Formula; Space group; Method; Result
orthorhombic Sr2FeGaO5; Cmc2_1, no. 36; r2SCAN+U; mean local plus induced spin moment per Fe atom 5 μB
tetragonal Mn(BH4)2; I4_1/acd, no. 142; r2SCAN; mean local plus induced spin moment per Mn atom 4.96 μB
tetragonal ZrFe2SiP; I4mm, no. 107; r2SCAN; mean local plus induced spin moment per Fe atom 0.75 μB
hexagonal VCrIr6; P-6m2, no. 187; r2SCAN; mean local plus induced spin moment per Cr atom 1.06 μB
orthorhombic Ra4Cu2Sc2O9; Fmmm, no. 69; r2SCAN; mean local plus induced spin moment per Cu atom 0.20 μB
orthorhombic CrFeAl12; Amm2, no. 38; r2SCAN; "mean local plus induced spin moment per Cr atom 0.80 μB; mean local plus induced spin moment per Fe atom 0.69 μB"
cubic TaNi4Pd; F-43m, no. 216; r2SCAN; mean local plus induced spin moment per Ni atom 0.19 μB
tetragonal Nb5Cr4Fe; P4/mmm, no. 123; r2SCAN; mean local plus induced spin moment per Fe atom 1.4 μB